NbSnSe4 (C2/m), two-dimensional (2D) nanosheet, thickness of 2 layers by r²SCAN (remark: doubtful) → electron work function 5.51 eV